{"compound": "GdLu2ScO6", "space_group": "P-1", "method": "PBE", "magnetization M [Bohr magnetons per atom]": 0.00}
{"compound": "α-SnS", "space_group": "Pnma", "method": "PBE", "ρ_calc [g/cc]": 4.88, "energy above the convex hull of competing phases [meV atom⁻¹]": -116, "cohesive energy per atom [eV/atom]": 3.57, "measured": "density 5.22 g/cm³ (herzenbergite), cohesive energy 682 kJ/mol (heats of formation)"}